DFT results

An ordered monolayer of the carboxylic acid C13H23F3O2 (R-COOH → RCOO* + ½ H2, R = 12,12,12-trifluorododecyl) on clean Cu(111) was studied in BEEF-vdW on rev-vdW-DF2 geometries (remark: not checked against measurements; a small difference, which magnifies errors), where its energy change per molecule added on taking the packing density from 3.04 to 3.64 per nm² (negative if energy is released) equals -1.3 eV and its energy change per molecule added on taking the packing density from 3.64 to 4.55 per nm² (negative if energy is released) equals -0.7 eV.

An inhibitor layer of butanethiol (bound by BuSH + F* → C4H9S* + HF) on amorphous HfO2 with 6.7 F per nm² (1.19 nm² cell) was studied in HSE06-D3(BJ)//r2SCAN+rVV10 (remark: r2SCAN+rVV10 missed its lab check on layers' densities and losses; one patch of a glass that a learned potential made; sensitive to the site; the full layer is unfavourable at 200 °C and 100 Pa; the slab has a lower form; this layer may not form), where its mean reaction energy of the molecules added between 3.3 and 4.2 per nm² equals 0.41 eV and its mean reaction energy of the molecules added between 4.2 and 5 per nm² equals 1.02 eV.

Within rev-vdW-DF2//r2SCAN+rVV10, an inhibitor layer of trimethoxy(propyl)silane (bound by Si(nPr)(OMe)3 → SiC5H13O2* + CH3O*) on bare TiN(100) slab (slab cell with a surface area of 1.78 nm²) (remark: r2SCAN+rVV10 missed its lab check on layers' densities and losses; its electronic state is in doubt) is found to have a mean reaction energy of the molecules added between 0 and 0.6 per nm² of -1.57 eV, a mean reaction energy of the molecules added between 0.6 and 1.1 per nm² of -1.71 eV, a mean reaction energy of the molecules added between 1.1 and 1.7 per nm² of -1.32 eV and a mean reaction energy of the molecules added between 1.7 and 2.2 per nm² of 0.31 eV.

An ordered monolayer of the sulfonic acid C6H6O3S (R-SO3H → RSO3* + H*, R = phenyl, H* on a surface anion) on bare Cu2O(111) was studied in BEEF-vdW on rev-vdW-DF2 geometries (remark: not checked against measurements; a non-stoichiometric surface may be more stable; a small difference, which magnifies errors; at one density or more, not every molecule is bonded to the surface; at one density or more, protons moved, so the layer isn't quite the equation's product; at one density or more, includes a rearrangement of the surface), where its energy change per molecule added on taking the packing density from 3.23 to 4.84 per nm² (negative if energy is released) equals 0.2 eV.

Within optB88-vdW//r2SCAN+rVV10, an inhibitor layer of (dimethylamino)trimethylsilane (bound by SiMe3(NMe2) → SiC3H9* + C2H6N*, opening a bond of the surface) on a-SiO2 with 4.1 F/nm² (slab cell with a surface area of 1.45 nm²) (remark: r2SCAN+rVV10 missed its lab check on layers' densities and losses; one more molecule would fit; one patch of a glass that a learned potential made; sensitive to the site; the slab has a lower form; this layer may not form) is found to have a mean reaction energy of the molecules added between 0 and 0.7 per nm² of -2.43 eV and a mean reaction energy of the molecules added between 0.7 and 1.4 per nm² of -0.92 eV.

Within rev-vdW-DF2//r2SCAN+rVV10, an inhibitor layer of butanethiol (bound by BuSH + NH2* → C4H9S* + NH3) on amorphous Si2N2O surface terminated with 1.7 NH2, 3.4 OH and 3.4 NH groups per nm² (slab cell with a surface area of 1.18 nm²) (remark: r2SCAN+rVV10 missed its lab check on layers' densities and losses; another form might fill its gaps; one patch of a glass that a learned potential made; the slab has a lower form; this layer may not form) is found to have a mean reaction energy of the molecules added between 0.8 and 1.7 per nm² of -0.15 eV.

Within RPBE//r2SCAN+rVV10, an inhibitor layer of ethanethiol (bound by EtSH → C2H5S* + ½ H2) on clean W(110) (slab cell with a surface area of 1.48 nm²) (remark: r2SCAN+rVV10 missed its lab check on layers' densities and losses; the full layer's count is a toss-up) is found to have a mean reaction energy of the molecules added between 5.4 and 6.1 per nm² of -0.76 eV and a mean reaction energy of the molecules added between 6.1 and 6.7 per nm² of 1.72 eV.

Within r2SCAN+rVV10, an inhibitor layer of hexanethiol (bound by HexSH → C6H13S* + ½ H2) on clean Ru(0001) (slab cell with a surface area of 1.57 nm²) (remark: this method missed its lab check on layers' densities and losses) is found to have a mean reaction energy of the molecules added between 3.8 and 4.4 per nm² of -2.69 eV, a mean reaction energy of the molecules added between 4.4 and 5.1 per nm² of -1.97 eV, a mean reaction energy of the molecules added between 5.1 and 5.7 per nm² of -1.91 eV and a mean reaction energy of the molecules added between 5.7 and 6.3 per nm² of -0.06 eV.